First-principles data

Task: estimate the DFT (r2SCAN) result for substitutional Ru on the Al site at the Σ5(210)[001] symmetric tilt grain boundary of CsCl-type NiAl (2.73 solute atoms per nm²).
Answer: minimum Ru-Ni internuclear distance 2.58 angstrom, minimum Ru-Al internuclear distance 2.60 angstrom, Bader-analysis charge state of the ruthenium solute (negative = electrons gained) -1.57 e and dilation normal to the GB plane relative to the clean GB -0.05 angstrom

Task: estimate the HSE06 on r2SCAN geometries result for GaP (F-43m) with Ge on 3.12% of the P sites (7.7×10²⁰ cm⁻³) (periodic array of neutral dopants, at the undoped r2SCAN lattice, no spin-orbit coupling) (remark: this method missed its lab check).
Answer: theoretical change in the gap between the host-like VBM and CBM on doping -0.186 eV

Task: estimate the HSE06 (partly with r2SCAN force constants) + T-matrix and Boltzmann transport result for W at the Ga position in cubic gallium(III) arsenide (neutral, 1 unpaired electron, 1e20 defects/cm³) (remark: the same calculation in r2SCAN missed its lab check; leaves out scattering by the defect's spin or reorientation; from a small supercell, whose images affect the defect strongly; the force constants are rough).
Answer: κL (300 K, defect mass perturbation only) 28.5 W m⁻¹ K⁻¹ and lattice thermal conductivity κL at 300 K including only the force-constant perturbation of the defect 33.0 W m⁻¹ K⁻¹

Task: estimate the rev-vdW-DF2//r2SCAN+rVV10 result for the reaction Sn* + 4 F* + Hacnac(g) → Sn vacancy + SnF3(acnac)(g) + HF(g) (acnac = 4-iminopent-2-en-2-olate) at a top Sn atom (originally bonded to 6 F) on (001) surface of SnF4 (1.65 nm² cell) (remark: r2SCAN+rVV10 missed its lab check on which materials etch).
Answer: overall ΔE per removed atom 2.72 eV

Task: estimate the HISS result for Os at the In position in bixbyite indium sesquioxide (space group Ia-3, #206) (on the In site with 6 O neighbours at a mean 2.18 Å, net spin 3 μB at charge +2 and 2 μB at charge +1) (remark: such values missed their lab check).
Answer: Eem for electron capture at q = +2 (vertical, if radiative) 0.20 eV and vertical defect-to-conduction-band transition energy, initial charge +1 1.93 eV

Task: estimate the r2SCAN+rVV10//rev-vdW-DF2 result for OH on the Ni-terminated (100) surface of δ-Ni2Si (axes b < a < c) bearing 15.3 Si atoms per nm² (1.05 nm² cell) (remark: the same calculation in rev-vdW-DF2 missed its lab check on clean surfaces).
Answer: energy of formation from H2O(g) and H2(g) -1.15 eV and coverage-induced change in adsorption energy from the clean surface (positive if weaker) -0.36 eV

Task: estimate the HSE06 ΔSCF on r2SCAN+rVV10 geometries result for a surface Zr atom (bonded to 6 O, and to C of the adsorbate; 0.7 Å below the adsorbate-free surface's top heavy atom; one of 2 alike) beside the adsorbed product of the step ZnEt* → Zn* + Et* (earlier: ZnEt2 dissociates at its bond to Et) on clean monoclinic ZrO2(-111) slab (coverage 0.75 per nm²) (remark: its lab check passed, but had no case like this; its calibration, in a metal, may not carry over; the product may have lower forms; less sure for a transition metal in a compound).
Answer: BE(Zr 3d5/2) relative to E_vac of the surface prior to adsorption (single-line experimental calibration) 186.24 eV

Task: estimate the r2SCAN on HSE06 geometries result for Ga on Al's site next to Zn on Al's site in wurtzite AlN (space group P63mc) (charge 0, spin 1/2, about Cs symmetry, nucleus: Zn with 4 N at 1.96 to 2.21 Å, part of the defect, 2.21 Å from the atom with the most spin).
Answer: ⁶⁷Zn quadrupolar coupling constant CQ 52.4 MHz and Voronoi spin population of the atom 0.056 electrons